First-principles data

crystal	system	functional	remark	core-level Hf 4f7/2 binding energy (from the vacuum level of the adsorbate-free surface, calibrated to one measured line) [eV]
bare (-111) surface of monoclinic HfO$_2$	surface Hf atom (bonded to 6 O, and to F of the adsorbate; 0.9 Å below the adsorbate-free surface's top heavy atom) beside intact adsorbed ClF3, coverage 0.76 × 10¹⁴ cm⁻²	r²SCAN ΔSCF on r²SCAN+rVV10 geometries	its lab check passed, but had no case like this; its calibration, in a metal, may not carry over; at best metastable, as a reacted form is lower; less sure for a transition metal in a compound	21.53